{"compound": "the aqueous cleavage of the Si-O bond of SiF3-OAl(OH)3⁻ (a cluster model of a silicate of Al) by water (helped by H3PO4)", "system": "3 further explicit waters, etchant at 1 mol/L, associative path", "method": "PBE0-D3(BJ)/SMD//B3LYP-D4", "remark": "this method missed its lab check; the vibrations don't confirm a saddle; includes the metal's uptake of water; the metal may hold too few waters; forms with a further bridge, which can be much lower, were left out", "Gibbs energy of the fifth transition state relative to the separated reactants (Si-O breaks, 25 °C) [kJ/mol]": 42.7}